DFT results

Task: estimate the PBEsol result for rock-salt strontium telluride (Fm3̄m) (+1.6% biaxial strain in the (001) plane) (remark: doubtful).
Answer: electron effective mass 0.35 m_e

Q: What does LDA give for defect chalcopyrite HgAl2Se4 (I-4)?
A: The shear modulus (Hill average) is 21.71 GPa, the Young's modulus (Hill average) is 55.34 GPa, the elastic constant C11 is 58.60 GPa, the elastic constant C12 is 27.15 GPa and the elastic constant C13 is 34.59 GPa.

Q: What does PW91 give for zinc-blende ZnS (F4̄3m) (at 3 GPa)?
A: The electron effective mass is 0.18 m_e.
In experiments on ZnS (zincblende, F-43m) at ambient pressure, the electron mass is 0.3 m_e (298 K).

Task: estimate the PBE0@PBE result for zinc-blende ZnO.
Answer: theoretical band gap 3.17 eV
Experimentally, it has a band gap of 3.27 eV (zinc blende).

Q: What does PBEsol on HSE06 bands + SOC give for zinc-blende gallium antimonide (F4̄3m) (at 0.5 GPa)?
A: The electron mobility at 300 K (mean over directions) is 18960 cm²/(V s) and the hole mobility at 300 K (mean over directions) is 978.5 cm²/(V s).
When GaSb (cubic, F-43m) at ambient pressure is measured, the electron mobility is 4000 cm²/(V s) (300 K). When GaSb (sphalerite, F-43m) at ambient pressure is measured, the hole mobility is 1400 cm²/(V s) (298 K).

Q: What does PBEsol give for ScTi3N4 (Pm-3m)?
A: The density of states within about 0.4 eV of the Fermi level is 0.361 states/eV per atom, the shear modulus (Hill average) is 195.7 GPa, the Young's modulus (Hill average) is 474.7 GPa, the highest zone-centre vibration of the computed cell is 643.1 cm⁻¹, the energy of mixing from TiN and ScN in the Fm-3m structure is 22.39 meV/atom and the Poisson's ratio (Hill average) is 0.213.

Q: What does PBEsol give for Cd2STe (P-4m2) (+1.5% biaxial strain in the (001) plane, other dimensions held)?
A: The mean distance to the nearest neighbour is 2.649 Å, the shortest distance from S to its first shell of neighbours is 2.596 Å and the longest distance from S to its first shell of neighbours is 2.596 Å.

Q: What does PBEsol give for Zr₂NbCN₂ (P3m1)?
A: The bulk modulus is 278 GPa.

Q: What does GW (G0W0@PBE) give for rock-salt calcium oxide?
A: The theoretical smallest direct gap is 6.364 eV.
As measured, CaO (Fm-3m) has a smallest direct gap of 6.88 eV (NaCl structure, 2 K, at X).

Q: What does LDA give for L21 ScPd₂In (remark: without LO-TO splitting)?
A: The highest zone-center phonon is 220 cm-1.

Q: What does PBEsol give for GaAl3As4 (P-43m)?
A: The theoretical band gap is 1.06 eV.
Experimentally, Ga0.25Al0.75As (alloy, F-43m) has a band gap of 2.0 eV (300 K, indirect, Schottky barrier photoresponse).

Task: estimate the PBE result for CuAu-type In₀.₅Ga₀.₅P (+1% biaxial strain in the (001) plane).
Answer: theoretical band gap 0.95 eV
In experiments on In0.5Ga0.5P (phase not stated), the band gap is 1.83 eV (p-type layer in tandem cell).